Simulation summary

Crystal  System  Method  Remark  Result
thermal ALD recipe for IrAl with IrF<sub>6</sub> dosed before Al(CH<sub>3</sub>CH(CH<sub>2</sub>)CH<sub>3</sub>)3 on (110)-oriented, Al/Ir-terminated IrAl  doses: 10 Pa for 2 s then 100 Pa for 10 s, with 5 s purges  a mean-field microkinetic model on optB88-vdW//rev-vdW-DF2 (worse than guessing on published processes)  this model missed its lab check; saturation is unsure, as dense layers rebuild the surface; no growth of IrAl, with solid C favoured; that may be false, as this functional puts deposition too far uphill; the outcome rests on a by-product's vapour pressure, which is very unsure  net areal density of Al atoms added per cycle at 400 °C -0.13 atoms/nm²; net areal density of Ir atoms added per cycle at 400 °C 0.00 atoms/nm²
thermal ALD of NiAl on Al-terminated NiAl(100) from Ni(Me-amd)2, then AlH3(N(CH3)3)  doses: 10 Pa for 2 s then 100 Pa for 10 s, with 5 s purges, Me-amd: N,N'-dimethylacetamidinate  a mean-field microkinetic model on RPBE//rev-vdW-DF2 (worse than guessing on published processes)  this model missed its lab check; growth from the precursor alone may be false; the precursor already loosens a ligand as it lands; the model has no sink for the precursor's carbon, so any that stays limits growth; saturation is unsure, as dense layers rebuild the surface; unlimited, CVD-like growth from an endless supply of gas, off the film's composition, with solid C favoured; the amount may depend on the film's assumed reach; the co-reactant alone keeps depositing its own metal  net areal density of Al atoms added per cycle at 400 °C 570000 atoms/nm²; net areal density of Ni atoms added per cycle at 400 °C 56000 atoms/nm²
thermal-mode ALD of RuAl, step 1 RuCl4, step 2 AlH(CH3)2, on the RuAl(110) growth surface with both Al and Ru in the terminating layer  doses: 10 Pa for 2 s then 100 Pa for 10 s, with 5 s purges  a mean-field microkinetic model on RPBE//rev-vdW-DF2 (worse than guessing on published processes)  this model missed its lab check; growth from the precursor alone may be false; some by-products' volatility is assumed; saturation is unsure, as dense layers rebuild the surface; no growth of RuAl, with solid C favoured; that may be false, as this functional puts deposition too far uphill  net areal density of Al atoms added per cycle at 400 °C 0.00 atoms/nm²; net areal density of Ru atoms added per cycle at 400 °C 0.00 atoms/nm²
thermal atomic layer deposition of CoAl from CoCl<sub>2</sub>(tmeda), Al(CH<sub>3</sub>)<sub>2</sub>Cl and H<sub>2</sub> (pulsed in that order) on CoAl(110) terminated by both Al and Co  doses: 10 Pa for 2 s then 100 Pa for 10 s then 100 Pa for 10 s, with 5 s purges, tmeda: tetramethylethylenediamine  a mean-field microkinetic model on rev-vdW-DF2 (worse than guessing on published processes)  this model missed its lab check; the model has no sink for the precursor's carbon, so any that stays limits growth; no growth of CoAl, with solid AlN favoured; that may be false, as this functional puts deposition too far uphill  net areal density of Al atoms added per cycle at 100 °C 0.00 atoms/nm²; net areal density of Co atoms added per cycle at 100 °C 0.00 atoms/nm²